First-principles data

| Compound | Space group | Functional | Result | measured |
|---|---|---|---|---|
| Ga3Ge | I4/mmm | r2SCAN meta-GGA | mean Bader charge (Ga) 0.08 e; mean Bader charge (Ge) -0.24 e | - |
| monoclinic PaMg3Li2Se6 | C2/m, monoclinic | r2SCAN meta-GGA | field gradient Vzz (Li) 0.007 ×10²¹ V/m²; field gradient's asymmetry (Li) 0.35; quadrupole coupling size (Li) 0.0068 MHz; highest NQR line (Li) 0.0035 MHz | - |
| RbLuHgTe3 | Cmcm | r²SCAN+rVV10 | quadrupole coupling size (Lu) 955 MHz; highest NQR line (Lu) 204 MHz | - |
| monoclinic Ga2RuMg | P21/c, monoclinic | r2SCAN meta-GGA | interband ε2 (0.5 eV) 71; interband ε2 (0.75 eV) 35; interband ε2 (1 eV) 26; interband ε2 (1.25 eV) 16; interband ε2 (1.5 eV) 16; interband ε2 (2 eV) 19 | - |
| triclinic CuAgBr6 | P-1, triclinic | r²SCAN+rVV10 | nearest neighbours (Br–Br) 2.30 Å; nearest neighbours (Cu–Br) 2.40 Å; nearest neighbours (Ag–Br) 2.57 Å | - |
| monoclinic IrMgCl6 | C2, monoclinic | r²SCAN+rVV10 | net moment 0.12 μB per atom | - |
| monoclinic Nb3Zr4 | P21/m, monoclinic | r2SCAN meta-GGA | resistivity times mean free path along worst axis 15.7 ×10⁻¹⁶ Ω m² | - |
| CuGeO3 | P21/c | r²SCAN shifted to the HSE06 gap | refractive index at long wavelengths 2.02; electronic permittivity 4.07; refractive index at 589 nm 2.08; birefringence at long wavelengths 0.130; birefringence at 589 nm 0.157; Abbe number 20 | CuGeO3 (Pmma): electronic permittivity = 3 (along y) |
| tetragonal SnZn3Ni4 | I4/mmm, tetragonal | r2SCAN meta-GGA | mean Bader charge (Ni) -0.27 e; mean Bader charge (Zn) 0.25 e; mean Bader charge (Sn) 0.35 e | - |
| rhombohedral Ti3Sc5N8 | R-3m, rhombohedral | r2SCAN meta-GGA | elastic constant (C11) 491 GPa; elastic constant (C12) 118 GPa; elastic constant (C13) 118 GPa; elastic constant (C33) 499 GPa; elastic constant (C44) 187 GPa; elastic constant (C14) 1.6 GPa | - |
| orthorhombic Al11Ca28 | Imm2, orthorhombic | r2SCAN meta-GGA | energy of formation -0.18 eV per atom | - |
| LaZnSn | P63/mmc | r2SCAN meta-GGA | states at Fermi level with spin-orbit coupling 0.15 per eV per atom | - |